Compound	Space group	Case	Method	Remark	Result
Ru(hfac)2(CO)2 adsorbed on Ru(0001) precovered with 3.8 CO per nm²	-	1.59 nm² cell, hfac: hexafluoroacetylacetonate	RPBE//rev-vdW-DF2	the same calculation in rev-vdW-DF2 missed its lab check on clean surfaces	binding energy to the surface (negative if bound) 1.57 eV; adsorption energy difference from the bare surface (positive if weaker) 0.54 eV
Hf0.5Zr0.5O2 (orthorhombic, (100) orientation) on SiO2 (amorphous)	-	O atom (bonded to 2 Si at 1.69 to 1.73 Å, 1 Zr at 2.47 Å and 1 Hf at 2.82 Å; 2.5 Å from the defect's centre; 0.3 Å into the amorphous SiO2 from the interface) at an O vacancy (charge +2; 0.4 Å into the orthorhombic Hf0.5Zr0.5O2 from the interface) in a stack	HSE06	one small model of the interface; the alloy is an ordered stand-in	q_O (IAO, ground state) -0.90 e
SiH2CH3 on Si-terminated tetragonal MoSi2(112) in the presence of preadsorbed fluorine (16.9 × 10¹⁴ atoms/cm²)	-	periodic surface cell of 1.24 square nanometres	optB88-vdW//rev-vdW-DF2	the same calculation in rev-vdW-DF2 missed its lab check on clean surfaces; the surface itself rearranges; the layer rearranges into a higher form than its reference, and a lower one may exist; an adsorbed state may be short-lived; the layer has a lower arrangement that the search missed; may include a further rebuilding of the surface	E_form (ref. CH4(g), SiH4(g), H2(g)) 0.43 eV; adsorption energy difference from the bare surface (positive if weaker) 1.09 eV
wurtzite AlN with In on 8.33% of the cation sites and Y on 8.33% of the cation sites	-	stress-free, one quasi-random Al40In4Y4N48 cell, lowest unconstrained path found for polarization reversal in 48 formula units	r2SCAN+rVV10	-	volume per cation at the transition state 22.89 Å^3; c/a ratio in the transition-state geometry 1.597; calculated band gap (at the transition state) 3.10 eV
Hf0.25Zr0.75O2 with the monoclinic P21/c structure, Sr acceptors on 6.25% of the cation sublattice, O-site vacancies (3.12%) providing charge compensation	-	no applied stress, one SQS realization with cell contents Zr23Hf7Sr2O62	r2SCAN	not checked against measurements	energy relative to the polar orthorhombic Pca2_1 phase -29.0 meV per formula unit
amorphous ternary oxide containing indium and gallium in a mole ratio of 2 to 1	-	O atom (bonded to 4 In; 3.70 Å from the defect) at interstitial H (charge +1; as a hydroxyl; nearest metals Ga at 2.2 Å, Ga at 2.5 Å, In at 2.7 Å, In at 2.8 Å and Ga at 2.8 Å)	LAK on r2SCAN geometries	such values missed their lab check; a learned potential made the glass	¹⁷O quadrupole coupling C_Q (eQV_zz/h) 1.91 MHz
ferroelectric LiTaO3	R3c	Be on Li's site	DD-RSH-CAM	this method missed its lab check	(+/0) thermodynamic transition level above the valence band edge 5.96 eV; donor ionization energy (+/0) 0.58 eV
W(110) with a terrace I coverage of 0.9 nm⁻²	-	etch step *W + *I → WI(g) (the W is an adatom, and takes I from the terrace), in-plane supercell area: 1.13 nm2	RPBE//r2SCAN+rVV10	not checked against measurements; a higher saddle may lie on the way; the open-shell product is less sure; the saddle may be that of another motion	effective activation energy E_a,eff (largest uphill climb from any state to a later one, desorption included) 6.42 eV
Hf(HBr)(NH2)Br2 adsorbed on the Hf/N-terminated HfN(100) surface	-	-	rev-vdW-DF2	a structure isn't fully relaxed; a bond is so stretched that an adsorbate may be little more than its pieces; some starts fell apart, so it may be short-lived	Bader net charge Q_ads -0.84 e; Δφ on adsorption at 1.03 nm² per adsorbate 0.98 eV; highest harmonic vibrational frequency of the adsorbate 3424 cm⁻¹
Pt on Si's site near the interface of SiO2 on Si(001) (model 3)	-	3.4 Å into the Si from interface 1	r2SCAN	one site in one model	thermodynamic transition level ε(0/-1) relative to the Si valence band maximum 0.61 eV
adsorbate-free β-Si3N4(0001)	-	etch step *Si + *NH2 + HBr(g) → *Si-Br + NH3(g) (HBr turning NH2 into NH3; once the site has reacted with 2 HBr), lateral cell size: 1.50 nm²	rev-vdW-DF2//r2SCAN+rVV10	not checked against measurements; a ligand bridges two atoms, which the equation doesn't show; includes a rearrangement after desorption; the surface is metastable, as it has a lower form	desorption energy E_des of the volatile product 1.79 eV
the reaction Al(CH3CH(CH2)CH3)2* + CuI* → Al(CH3CH(CH2)CH3)2I* + Cu* on Al/Cu-terminated η2-CuAl(001) (axes b < c < a)	-	-	optB88-vdW//rev-vdW-DF2	the same calculation in rev-vdW-DF2 missed its lab check	barrier height from the separately adsorbed reactants 0.49 eV